Simulation summary

When Rh3Ga2Al (No. 123) is calculated with r2SCAN, the elastic stiffness coefficient c33 is 304.8 GPa, the elastic stiffness coefficient c44 is 97.40 GPa, the ν_VRH is 0.322, the longitudinal sound speed in the polycrystalline material is 5.771 km/s, the transverse acoustic velocity vT in polycrystalline form is 2.955 km/s and the elastic Debye temperature θD is 414.8 K.